Calculated properties

With DFT (PBEsol), we obtain for Cu substituting for Fe in FeB4 in Pnnm (1 in 8) a density of states N(E) averaged over approximately EF ± 0.4 eV of 0.340 states/eV per atom.

Calculations on a neutral missing Sc atom (V_{Sc}) in Mg2ScAu4Al in #166 (32-atom simulation cell) with r2SCAN+SOC yield a density of states N(E) averaged over approximately EF ± 0.4 eV of 0.358 states/eV per atom.

Calculations on As substituting for S (As_{S}) (next to 3 Cr and 1 In) in breathing pyrochlore CuInCr4S8 (on 1 of 16 sublattice sites) with GAM yield a net spin magnetisation per cell of 23 μB and a maximum local spin moment of 3.231 μB.

With LC-ωPBE+SOC, we obtain for InGa3Te2S2 in #8 a calculated energy gap of 4.51 eV.

With r2SCAN-L, we obtain for a Ti3Ir2NiIn2Al(010) slab in #38 (d_slab = 12.6 Å) an electron work function of 4.31 eV.

With PET-OMat-S (machine-learned potential), we obtain for the (110) surface of Ta2W in Cmcm (9.4 Å film) a surface energy per unit area of 3.01 J/m².

With HSE12s, we obtain for a rutile VO2(110) slab (d_slab = 9.6 Å) a magnetic moment per atom of 0.33 Bohr magnetons per atom.

Calculations on Se substituting for S (Se_{S}) (site 5 of 8) in CdHg2Zn5S8 in #156 (on 1 of 24 sublattice sites) with DFT (r2SCAN) yield a substitutional energy of 0.24 eV.